Within r2SCAN+rVV10, C3Se8 (P-1, No. 2) is found to have a volume of 24 Å³ per atom.
Within r²SCAN, C2Ge3PbSi14 (Pm, No. 6) (-1% biaxial strain parallel to (100)) is found to have a volume of 19 Å³ per atom.
Within PET-OMat-S (machine-learned potential), Ru12Al2In (I4/m) is found to have a volume of 14 Å³ per atom.
Mg2PbSe2Te (Cmc21, No. 36) was studied in PET-MAD-S 1.6 (machine-learned potential) (remark: doubtful: it relaxed to a cell whose proportions differ from the given one's by over 8%), where its volume equals 32 Å³ per atom.
Within r²SCAN, Zr2Ti4GeAs2 (Amm2) (+1% biaxial strain in the (001) plane) is found to have a volume of 18 Å³ per atom.
MgPb2SSeTe (Cm, No. 8) was studied in optPBE-vdW, where its volume equals 28 Å³ per atom.
Within GGA-PBEsol, Pd7Ge (palladium germanide) (Fm-3m, No. 225) (-1.2% biaxial strain parallel to (001)) is found to have a volume of 14 Å³ per atom.
Within EAM (force field), Co5Fe (Cmmm) is found to have a volume of 11 Å³ per atom.